Compound & Space group & Case & Method & Remark & Result \\
\hline
β-Si$_3$N$_4$(0001) functionalized with NH$_2$ at 6.0/nm² and NH at 6.0/nm² & - & band of the N-H stretch of hydrogen-bonded NH2 bonded to Mo and Si (one mode per cell) at the reacting site after the step Mo(CO)6 → Mo(CO)5* + CO, cell area 1.5 nm² & GGA-PBEsol & the product may have lower forms & average interatomic distance in the bonds that stretch 1.044 Å \\
Ge(001) with an overlayer of HfO$_2$ & - & O atom (bonded to 1 Ge at 1.76 Å and 3 Hf at 2.21 to 2.60 Å; 0.9 Å into the amorphous HfO2 from the interface) in a stack & HSE06 ΔSCF & atoms' shifts narrowly missed their lab check; one small model of the interface & O 1s CLS vs. mean BE inside a-HfO$_2$ 0.56 eV \\
cyclo[C(CH$_2$CH$_3$)CH$_2$CH$_2$CH$_2$CH$_2$CH]* on Ru(10$\bar{1}$5) & - & - & rev-vdW-DF2 & - & nearest-neighbour H_ads–Ru_surf distance 1.80 Å; nearest-neighbour C_ads–Ru_surf distance 2.14 Å; length of the longest C-C bond within the adsorbed species 1.53 Å; carbon–hydrogen bond length in the adsorbate 1.21 Å \\
OH-terminated amorphous Al$_2$O$_3$ (7.2 OH nm⁻²) & - & Mo(CO)6 adsorbed on a full inhibitor layer of butylphosphonic acid (bound by BuPO3H2 + OH* → PC4H10O3* + H2O; 5.4 per nm²), 1.11 nm² supercell & r2SCAN+rVV10 & not checked against measurements; one patch of a glass that a learned potential made; the reference layer relaxed to a lower form; the slab has a lower form & energy of molecular adsorption, with negative values meaning bound -0.47 eV \\
SiH/Mo(321) & - & surface cell area 1.11 nm² & rev-vdW-DF2 & - & Φ(θ = 7.2 nm⁻²) 4.78 eV; adsorbate Bader charge, averaged over the adlayer, at 7.2 adsorbates/nm² -0.27 e; Φ(θ = 9.0 nm⁻²) 4.74 eV; adsorbate Bader charge, averaged over the adlayer, at 9.0 adsorbates/nm² -0.23 e; Φ(θ = 10.8 nm⁻²) 4.72 eV; adsorbate Bader charge, averaged over the adlayer, at 10.8 adsorbates/nm² -0.19 e \\
dissociation of adsorbed CH$_3$OH into CH$_3$O* and H* on Si-terminated TaSi$_2$(10$\bar{1}$2) & - & - & rev-vdW-DF2 & not checked against measurements & energy of reaction with all species adsorbed separately -1.14 eV \\
gaseous NbI2⁺ & - & triplet, cation of: niobium diiodide & PBE0-D3(BJ)//ωB97X-D3(BJ) & the singlet is spin-contaminated, so the true gap is probably about twice this & relative electronic energy of the singlet (triplet = 0) 0.35 eV \\
gas-phase reaction SiH2F2 → SiHF2 + H & - & - & RPBE//PBE0-D3(BJ) & not checked against measurements & ΔH$_{rxn}$ at 298 K 364.8 kJ/mol \\
GaAl7N8 & Cm & W on Ga's site, an ordered alloy & r2SCAN with HSE06 band edges & spin-orbit coupling matters here, and is left out; less sure for a partly filled d or f shell; the host's gap may be too narrow & transition level ε(1+/2+) measured from the VBM 2.27 eV; transition level ε(1+/2+) measured down from the CBM 2.96 eV; transition level ε(0/1+) measured from the VBM 4.06 eV; transition level ε(0/1+) measured down from the CBM 1.17 eV; transition level ε(1−/0) measured from the VBM 4.72 eV; transition level ε(1−/0) measured down from the CBM 0.51 eV \\
ZnInGaO$_4$ & R3m & Er-on-Ga substitution (ErGa), ordered model, charge q = 0 & GGA-PBEsol & - & shortest Er–O distance around Er (×3) 2.09 Å; force constant k of the Er–O stretch (3 nearest O atoms) 11.6 eV/Å²; separation between erbium and its 4th closest neighboring oxygen atom 2.16 Å; k$_{stretch}$(Er–O) for the 4th nearest O 6.5 eV/Å²; separation between erbium and its 5th closest neighboring oxygen atom 2.17 Å; k$_{stretch}$(Er–O) for the 5th nearest O 6.4 eV/Å² \\
B-doped tetragonal (P42/nmc) HfO$_2$ with B on 12.5% of cation sites and compensating vacancies on 3.12% of O sites & - & fully relaxed, single Hf$_{28}$B$_4$O$_{62}$ SQS & LDA & not checked against measurements; the tetragonal cell is distorted, and is tetragonal only on average & short lattice constant of the pseudocubic cell 4.901 Å; intermediate axis length of the pseudocubic unit cell 4.944 Å; longest edge of the pseudocubic cell 5.164 Å \\
RhSi & Pnma & Co on Si's site & r2SCAN + defect scattering theory & not checked against measurements; only the initial slope, as a whole at.% may add far less & Δρ$_0$,avg/c in the dilute limit 122 μΩ cm per at.%; dρ_0,a/dc (c → 0) 272 μΩ cm per at.%; specific residual resistivity along the b axis (dilute limit) 23.0 μΩ cm per at.%; specific residual resistivity along the c axis (dilute limit) 71.7 μΩ cm per at.% \\
gas-phase reaction SiH2Br2 → SiBr2 + H2 & - & - & optB88-vdW//PBE0-D3(BJ) & not checked against measurements & ΔH$_{rxn}$ at 298 K 114.3 kJ/mol \\
Si-doped polar orthorhombic (Pca2_1) HfO$_2$ with Si on 6.25% of cation sites, the dopants filling adjacent cation planes normal to the polar phase's c axis in turn & - & free of stress, Hf$_{30}$Si$_2$O$_{64}$ per cell, coherent 180° polarization switching through the tetragonal (t) phase & r2SCAN+rVV10 & not checked against measurements; the tetragonal structure is distorted & energy barrier to polarisation reversal, ΔE$_b$ 21.5 meV per formula unit; ΔE between final and initial polarization states, E$_{final}$ − E$_{initial}$, with dopants kept on their original sites 0.0 meV per formula unit; half of the polarisation reversal 2P_s along the c-axis 45.5 μC cm⁻² \\
pristine NiAl (110) facet & - & C atom (bonded to O, and to Ni of the surface) of intact adsorbed CO, at a coverage of 1.08/nm² & RPBE ΔSCF on r2SCAN+rVV10 geometries & not checked against measurements & chemical shift of the carbon 1s binding energy relative to carbon bonded to oxygen in CO vapour, corrected by adding the work function of the adsorbate-free surface -5.50 eV \\
isolated neutral V–V atom pair & - & vs. E$_{cm}$, classical scattering on the repulsive part of V(r), lowest state found & scalar-relativistic ωB97M-V & not checked against measurements & cross section for momentum transfer at an energy of 100 eV 2.81 Å²; cross section for momentum transfer at an energy of 300 eV 1.77 Å²; cross section for momentum transfer at an energy of 1000 eV 0.979 Å²; cross section for momentum transfer at an energy of 3000 eV 0.478 Å² \\
a-In–Ga–Zn–O with cation ratio In:Ga:Zn = 3:1:2 & - & O atom (neighbours Ga at 1.86 Å (which has 4 O), In at 2.11 Å (5 O), In at 2.22 Å (5 O); 3.56 Å from the defect) at an O vacancy holding one H (charge -1; as H on metal; the missing O was bonded to 4 In; nearest metals In at 1.9 Å, In at 2.0 Å, In at 2.3 Å, In at 2.3 Å and Ga at 3.5 Å) & r²SCAN & such values missed their lab check; a learned potential made the glass; metals trap two of the electrons, and in HSE06 such forms are almost never as stable as charge +1 & C_Q (e²qQ/h) of ¹⁷O -3.08 MHz; EFG asymmetry parameter η 0.73 \\
isolated system of one neutral magnesium atom and one neutral antimony atom & - & lowest-lying state found, central collision (b = 0), energy in the centre-of-mass frame & scalar-relativistic LDA & not checked against measurements; the basis may hold a barely bound electron too tightly & r$_{min}$(E = 3000 eV) 0.3542 Å \\
Si & - & substitutional P impurity (PSi), dopant-favourable growth limit, (Δμ_P, Δμ_Si) = (-0.36, 0) eV with respect to the elements & r2SCAN with HSE06 band edges + a hydrogenic model with r2SCAN's band mass & not checked against measurements & E$_{form}$ at the VBM (q = 0) 0.81 eV \\
isolated system of one neutral helium atom and one neutral sodium atom & - & lowest electronic state found, relative to the separated-atom limit & scalar-relativistic CCSD(T) & not checked against measurements & pair interaction energy at an interatomic distance of 0.6 Å 56.34 eV; pair interaction energy at an interatomic distance of 0.7 Å 37.87 eV; pair interaction energy at an interatomic distance of 0.8 Å 24.80 eV; pair interaction energy at an interatomic distance of 0.9 Å 16.04 eV; pair interaction energy at an interatomic distance of 1 Å 10.35 eV; pair interaction energy at an interatomic distance of 1.1 Å 6.690 eV \\
TiN & Fm-3m & randomly placed Al atoms on Ti sites, 5.8 per 100 lattice sites, or 12% of the Ti sites, atoms at rest, averaged over directions & PBEsol + Kubo-Greenwood & not checked against measurements & residual resistivity ρ$_0$ 26.4 μΩ-cm; ratio of residual resistivity ρ$_0$ to defect content 4.6 μΩ cm per % of sites \\
O-vacancy defect in a-In-Ga-Zn-O of metal composition In:Ga:Zn = 4:2:3 (atomic) & - & - & HSE06 (relaxed in HSE06) & a learned potential made the glass; not checked against measurements & sample-to-sample standard deviation of the long-range migration barrier out of the deepest site, charge state +2 0.19 eV \\
the reaction CH3CH2CHCH2* → CH3CH2CHCH* + H* on Si-terminated PtSi(011) (axes b < a < c) & - & - & harmonic transition-state theory on rev-vdW-DF2 & this method missed its lab check on barriers & log10 of the forward rate constant in s⁻¹ at 200 °C -2.5; log10 of the forward rate constant in s⁻¹ at 300 °C 0.2; log10 of the forward rate constant in s⁻¹ at 400 °C 2.2; log10 of the backward rate constant in site⁻¹ s⁻¹ at 300 °C and unit coverages 0.8; common logarithm of the reaction probability per molecule striking the surface from the gas at 300 °C -2.5 \\
an isolated pair of neutral K and Zr atoms & - & lowest electronic state found & scalar-relativistic r2SCAN & - & excitation energy from the lowest to the next electron configuration found at 1.3 Å 0.12 eV; excitation energy from the lowest to the next electron configuration found at 1.4 Å 0.16 eV; excitation energy from the lowest to the next electron configuration found at 1.5 Å 0.39 eV; excitation energy from the lowest to the next electron configuration found at 1.6 Å 0.46 eV; excitation energy from the lowest to the next electron configuration found at 1.8 Å 0.42 eV; excitation energy from the lowest to the next electron configuration found at 2 Å 0.35 eV \\